DFT (r2SCAN) gives Co3Cu2Pd2Ni (space group P-4m2) (cell parameters taken from Co3Pt2Pd2Ni) a DOS within ~0.2 eV of EF of 0.939 states/eV per atom, a degree of spin polarisation around EF of -68.87 % and a maximum site-projected spin moment of 2.137 Bohr magnetons.
DFT (r2SCAN) gives Sc2Pd4ZnIn (space group R-3m) (+0.75% biaxial strain in the (11-20) plane) a DOS within ~0.2 eV of EF of 0.510 states/eV per atom, an elastic strain energy of 1.115 meV atom⁻¹ and a ⟨σ∥⟩ (tension positive) of 1.451 GPa.
HISS predicts that CaYCu2Ga (space group Imm2) has a DOS within ~0.2 eV of EF of 0.279 states/eV per atom.
DFT (r2SCAN) predicts that Ca3Cd (space group Cmcm) has a DOS within ~0.2 eV of EF of 1.014 states/eV per atom.
DFT (PBEsol) gives Sr2HfTiSe6 (space group P4mm) (pressure: 1 GPa) a DOS within ~0.2 eV of EF of 0.175 states/eV per atom.
SOGGA predicts that BaSrZn2 (space group R3m) has a DOS within ~0.2 eV of EF of 0.884 states/eV per atom and an average electron speed at the Fermi level of 2.654 10⁵ m/s.
DFT (PBEsol) gives FeMnS3 (space group P21/m) a DOS within ~0.2 eV of EF of 0.708 states/eV per atom, a degree of spin polarisation around EF of -31.29 % and a maximum site-projected spin moment of 2.242 Bohr magnetons.
hybrid DFT (HSE06) gives Ta2Se3 (space group P21/m) (under biaxial strain of +1.5% in the (100) plane) a DOS within ~0.2 eV of EF of 0.279 states/eV per atom, an elastic strain energy of 3.927 meV atom⁻¹ and a ⟨σ∥⟩ (tension positive) of 2.171 GPa.